Simulation summary

Sb at a Σ17(530)[001] STGB of bcc Mo, Γ = 1/0.87 atoms/nm² by DFT (r2SCAN) (remark: not checked against measurements) => E(solute at its as-cleaved free-surface site) − E(solute on a substitutional site in bulk Mo) -2.50 eV